First-principles data

low-density a-InGaZnO4 (ρ = 5.53 g/cm³), O atom (bonded to 1 In, 1 Ga and 1 Zn; to 2 In, 1 Ga and 1 Zn without the defect; 1.72 Å from the defect) at an O vacancy (charge +2; the missing O was bonded to 2 Ga and 1 Zn; nearest metals Ga at 1.8 Å, Zn at 2.0 Å, Ga at 2.1 Å, Ga at 3.3 Å and Ga at 3.7 Å) / r2SCAN meta-GGA (remark: such values missed their lab check; a learned potential made the glass) / C_Q(¹⁷O) 5.40 MHz / EFG tensor asymmetry 0.71